First-principles data

Task: estimate the DFT-r2SCAN result for the (100) face of Ag4AuIn [No. 12] (8.7-Å-thick slab).
Answer: density of states within about 0.2 eV of the Fermi level 0.269 states/eV per atom